Simulation summary

According to HSE06 on r2SCAN geometries, an O atom (bonded to 3 Ga at 1.85 to 1.89 Å) in amorphous InGaZnO4 of low density (5.24 g/cm³) (defect-free, quenched sample 8) (remark: such values missed their lab check; a learned potential made the glass) has an electric quadrupole coupling constant C_Q of the O-17 nucleus of 5.95 MHz.